We ran DFT (r2SCAN) on CeNi2Ge2 (space group P4/nmm) (no spin) and found that its density ρ is 8.27 g/cm³, its E_coh is 4.90 eV/atom and its total density of states (TDOS) at E_F is 0.757 per eV per atom.
We ran DFT (r2SCAN) on a RhLaSb(110) slab (space group F-43m) and found that its γ_surf is 0.6 J m⁻².
When the HCC–Si(μ-CH2)Si–OH dimer structure strained by −1% is calculated with DFT (PBE), the E_strain + E_steric is 0.51 eV per dimer and the ionization energy E_I is 3.50 eV.
We ran r2SCAN+rVV10 on Rh2Pt7Te8 (space group R-3m) and found that its theoretical band gap is 0.0 eV.
When K2ZnH4 (potassium tetrahydridozincate) (space group P21/m) is calculated with DD-r2SCANH with spin-orbit coupling, the difference between the lowest direct and fundamental band gaps (E_dir − E_g) in DD-r2SCANH is 0.14 eV.
When the (0001) surface of TcRh (space group P-6m2) is calculated with r2SCAN+rVV10, the γ_surf is 3.0 J m⁻².
We ran DFT (r2SCAN) on delafossite copper(I) gallium oxide and found that its density ρ is 6.30 g/cm³, its decomposition energy (negative if stable) is -12 meV/atom and its E_coh is 4.61 eV/atom. Experiment gives it a density of 6.034 g/cm³ (X-ray).
We ran DFT (PBEsol) on SnRe47 (space group P-62m) and found that its theoretical band gap is 0.0 eV.
We ran RPBE on a Ga2CoGd(010) slab (space group Cmmm) and found that its DFT-RPBE adsorption energy E_ads of H is -0.20 eV, its CH3 adsorption energy using the revised PBE functional of Hammer, Hansen and Nørskov is 0.57 eV and its ΔE_H* − ΔE_CH3* from RPBE is -0.77 eV.
When PaCsO3 (space group Pm-3m) is calculated with r2SCAN+rVV10, the ΔE_f is -3.4 eV/atom.
When BP–15% BAs solid solution with 10^20.4 cm⁻³ Be doping, grown at 725 °C (anion share 0.6) is calculated with our DFT code (r2SCAN), the acceptor level measured from the valence-band edge is 0.0687 eV.
We ran VASP (PBEsol with hybrid band edges) on 10^20.68 cm⁻³ Nb-doped WS2 from growth at 950 °C and anion share 0.9 and found that its log10 of the hole concentration in cm⁻³ is 20.68 and its chemical potential excess over saturation is 0.158 eV.